DFT results

Cr7Al2 (space group P-3m1, no. 164) by PET-OMat-S (machine-learned potential) → enthalpy of formation -0.03 eV per atom
GaAlSe3 (space group Cmc21, no. 36) by r²SCAN+D4 (remark: doubtful: it includes the strain energy of another functional's geometry) → enthalpy of formation -0.83 eV per atom